1. tetragonal Ti-Fe-Pd compound Ti3Fe2Pd (No. 123): DFT-r2SCAN nearest neighbours (Ti–Fe) 2.55 Å, nearest neighbours (Ti–Pd) 2.75 Å